Simulation summary

DFT-LDA gives the CdZrO3 defect pyrochlore (at zero stress) (remark: not checked against measurements; the defect-pyrochlore cell is probably only metastable; the defect-pyrochlore cell's phonons weren't tested) a total energy with respect to the perovskite phase of 1873.8 meV per formula unit. DFT (PBEsol) gives Pca2₁ HfO2 with Si on 6.25% of cation sites, the dopants filling neighbouring cation planes one after another along b (stress-free Hf30Si2O64 supercell, uniform ferroelectric switching through the tetragonal phase) (remark: not checked against measurements) a ferroelectric switching barrier of 6.4 meV per formula unit, an end-point energy difference of the switching path (final minus initial) at fixed dopant arrangement of 0.6 meV per formula unit and a ½ΔP on switching, c-axis component of 43.1 μC cm⁻². transition-state theory on ωB97M-V//r2SCAN+rVV10 gives N,N-dimethylaniline adsorbed on a-Si3N4 with an areal density of 4.3 per nm² for NH2 and 4.3 per nm² for NH (simulation cell cross-section 1.16 nm²) (remark: not checked against measurements; one patch of a glass that a learned potential made; the reference surface relaxed to a lower form; the slab has a lower form) an activation energy for molecular desorption from the Arrhenius equation at 250 °C of 0.79 eV, a 150 °C rate constant for desorption as the intact molecule, as log10(k/s⁻¹) of 8.1, a 250 °C rate constant for desorption as the intact molecule, as log10(k/s⁻¹) of 9.9, a 350 °C rate constant for desorption as the intact molecule, as log10(k/s⁻¹) of 11.1 and a 450 °C rate constant for desorption as the intact molecule, as log10(k/s⁻¹) of 11.9. rev-vdW-DF2 gives the transition state for diffusion of P into the Si-terminated C54-TiSi2(111) surface (axes a < b < c, 1.5 P atoms/nm², between its most stable site up to 2.15 Å deep and that 2.15 to 4.3 Å deep) (remark: the clean surface is partly reconstructed; the saddle leads to a state with a displaced host atom) a P–Si NN distance of 2.22 Å. rev-vdW-DF2 predicts that Ta(CH3)(NH3)Cl2 adsorbed on N-terminated ε-TaN(10-11) (remark: some starts fell apart, so it may be short-lived) has an intramolecular Ta–N bond length of the adsorbed species of 2.31 Å. r2SCAN meta-GGA predicts that a Ga atom (bonded to 4 O; 3.37 Å from the defect) at an O vacancy holding one H (charge +1; as H on metal; the missing O was bonded to 1 Ga and 2 Zn; nearest metals Ga at 1.9 Å, Zn at 2.0 Å, Zn at 2.8 Å, Zn at 3.0 Å and Zn at 3.3 Å) in amorphous In-Ga-Zn oxide (In:Ga:Zn = 2:1:1) (remark: not checked against measurements; a learned potential made the glass; without the cell's charged background, about 0.2 eV higher per unit of positive charge; with the core hole its sign may differ) has an initial-state Ga 1s core-level binding energy shift relative to the Ga average in the defect-free film of -0.15 eV and a Ga 1s binding energy shift in the initial-state approximation, relative to the same atom without the defect of 0.09 eV. HSE06 + Boltzmann transport with a constant relaxation time gives orthorhombic LaMgRh (Pnma) (at the r2SCAN equilibrium geometry, lattice constants ordered b < a < c) (remark: the same calculation in r2SCAN missed its lab check on Hall coefficients for a constant mean free path; so anisotropic that a polycrystal's value can lie far from the mean) a normal Hall coefficient at 295 K (low field along a, negative for n-type conduction) of -3.06 ×10⁻¹⁰ m³/C, a weak-field ordinary Hall coefficient at 295 K with the magnetic field along the b axis of -3.10 ×10⁻¹⁰ m³/C, an ordinary part of the weak-field Hall coefficient at 295 K for H//c (R_H < 0 if electron-like) of 2.93 ×10⁻¹⁰ m³/C and a direction-averaged ordinary low-field Hall coefficient R_H at 295 K (negative for electrons) of -1.08 ×10⁻¹⁰ m³/C. rev-vdW-DF2 gives the band of the antisymmetric N-C stretch of CH3 bonded to N (mixed with the skeletal bend at Hf bonded to Ge and three N; rock of CH3 bonded to N; 3 modes per cell) at the reacting site after the step Ge-H* + Hf(NMe2)4 → Ge-Hf(NMe2)3* + HNMe2 on Ge(100)-(2×1), with one H on each dimer atom (1.3 nm² cell) (remark: the product may have lower forms) a mean length of the bonds involved in the stretch of 1.453 Å. r2SCAN+rVV10 gives a 6-atom W cluster on bare WC(0001), ending in W (lowest heaped or upright form) a closest W···W contact within the cluster of 2.49 Å, a nearest-neighbor distance to a surface W atom of 2.49 Å, a net Bader charge of the cluster of -0.60 e, a μ_spin(cluster), Hirshfeld of 1.1 Bohr magnetons and an adhesion energy relative to the free cluster frozen in its supported geometry (positive = bound) of 20.78 eV. PBE0-D3(BJ)//ωB97X-D3(BJ) predicts that gaseous PtCl(CO) (name: carbonylchloroplatinum) (remark: not checked against measurements) has a first vertical ionization energy of 10.21 eV, an adiabatic ionization energy (AIE) of 9.88 eV, an EA_vert of 3.29 eV, an adiabatic electron affinity of 3.48 eV and a negative-ion vertical detachment energy of 3.61 eV. r2SCAN ΔSCF on r2SCAN+rVV10 geometries predicts that a Cl atom (bonded to Si; one of 3 alike) of intact adsorbed SiCl4 on Ir(111), with a quarter layer of O in fcc hollows (2×2) (coverage 0.98 per nm²) (remark: not checked against measurements; at best metastable, as a reacted form is lower) has a Cl 2p3/2 binding energy shift relative to Cl bonded to Si in gas-phase SiCl4 (work function of the adsorbate-free surface added) of -0.88 eV, a Cl 2p3/2 XPS shift due to initial-state effects, relative to Si-bound Cl in SiCl4 vapor, after adding the work function of the surface without adsorbate of 0.68 eV and a final-state contribution to the Cl 2p3/2 core-level shift relative to Cl bonded to Si in gas-phase SiCl4, with the work function of the adsorbate-free surface added of -1.56 eV. a collision-limit estimate on r2SCAN-D4//PBE0-D3(BJ) with Lindemann falloff gives the gas-phase reaction Mo((CH3)3CN)2(N(CH3)2)2 → Mo(CH3C(CH3)N)((CH3)3CN)(N(CH3)2)2 + CH3 (remark: not checked against measurements) a lg(k_upper / s⁻¹) at 300 °C, 100 Pa of N2 of -1.7.